Computed values

formula	system	theory	remark	adiabatic ionization energy [eV]
gaseous WCl5(NiPr2)	name: pentachloro(diisopropylamido)tungsten	r2SCAN-D4//ωB97X-D3(BJ)	not checked against measurements; the ion is at best metastable	8.27
gaseous AsMe(OtBu)	name: (tert-butoxo)(methyl)arsenic	ωB97M-V//ωB97X-D3(BJ)	not checked against measurements	6.98
gaseous Cr(C2Me2)(CO)4	name: (2-butyne)tetracarbonylchromium	ωB97M-V//ωB97X-D3(BJ)	not checked against measurements; far from the other functionals	7.07
gaseous SnH2(hmds)	name: (bis(trimethylsilyl)amido)dihydridotin	ωB97M-V//ωB97X-D3(BJ)	not checked against measurements	6.49